Computed values

According to transition-state theory on HSE06-D3(BJ)//r2SCAN+rVV10, the reaction Ge2H6(g) → Ge2H5* + H* (dissociative adsorption) at neighbouring atoms of two dimers in one row (bare Si and bare Si) on clean Si(001)-(2×1) (lateral cell area of 2.36 nm²) (remark: r2SCAN+rVV10 missed its lab check on barriers) has a log10 of the rate constant of crossing the barrier in s⁻¹ (from the adsorbed state, 1000 °C) of 10.8.